DFT results

Q: What does ωB97X-D3(BJ) give for gaseous ZrF2(NMe2)2⁺ (doublet, cation of: bis(dimethylamido)difluorozirconium)?
A: The angle N-Zr-N is 96 °.